Q: What does r2SCAN meta-GGA give for P on the Sc sublattice at the Σ5 (310)[001] symmetric tilt GB of Cu3Au-type Al<sub>3</sub>Sc (replacing scandium 1.5 Å from the grain-boundary plane, one solute atom for every 1.06 nm²) (remark: not checked against measurements; the solute relaxes over 1 Å off that site)?
A: The segregation energy relative to a substitutional site in bulk Al<sub>3</sub>Sc (negative = favorable segregation) is -1.57 eV.